gas-phase dissociative ionization e⁻ + Zn(NHtBu)2 → Zn(NHtBu) + NHtBu⁺ (rearranged) + 2 e⁻ by ωB97M-V//ωB97X-D3(BJ) (remark: not checked against measurements) → thermochemical onset at 0 K 8.35 eV